{"compound": "scandium indium gallium nitride ScInGa2N4", "space_group": "P4/mmm", "method": "GGA-PBEsol", "D(E) averaged from about 0.2 eV below to about 0.2 eV above EF [states/eV per atom]": 0.086}